Simulation summary

Rh2Te(101) surface (Pnma) by DFT (PBEsol) => surface formation energy 1.01 J/m^2
Ru2TaGd (Fm-3m) by HSE06 hybrid DFT => computed VBM–CBM gap 0.00 eV
FeCoO3(010) surface (Pnma) by r2SCAN+U (remark: may be polar) => surface formation energy 1.57 J/m^2
Al6Sb4Te3 (Cc) by r2SCAN+rVV10 => modulus of rigidity 25 GPa, Young's modulus 63 GPa
AlZn2Cu6 (Cmmm) by r2SCAN meta-GGA => computed VBM–CBM gap 0.00 eV
VWO5 (P-1) by HSE06, on the structure from r2SCAN+U, of the electrons alone, at long wavelengths => refractive index 2.339, refractive index anisotropy (Δn) 0.228
BiIr2TaScSb (I-4) by Meep, on r2SCAN with the gap of HSE06 => WGP extinction ratio at 365 nm 52.0 dB, WGP transmission T (λ = 365 nm) 57 %
BiSnAg6 (Pmm2) by r2SCAN meta-GGA => bulk modulus B 82 GPa